{"compound": "NiMoZrSi₃", "space_group": "Amm2", "method": "r2SCAN+rVV10", "calculated energy band gap [eV]": 0.00}
{"compound": "PtK₂Se₂", "space_group": "Immm", "system": "+1.5% [100]/[010] shear strain", "method": "GGA-PBEsol", "calculated energy band gap [eV]": 0.88}